Calculated properties

We ran harmonic transition-state theory on optB88-vdW//rev-vdW-DF2 on splitting of chemisorbed C2H5 into adsorbed CH3CH and a hydrogen adatom on Si-terminated TaSi2(10-12) (remark: the same calculation in rev-vdW-DF2 missed its lab check on barriers) and found that its log10 k_fwd (s⁻¹) at 200 °C is 6.0, its log10 k_fwd (s⁻¹) at 300 °C is 7.2, its log10 k_fwd (s⁻¹) at 400 °C is 8.1 and its log10 of the site-normalized backward rate constant in s⁻¹ at unit coverages, 300 °C is 8.2.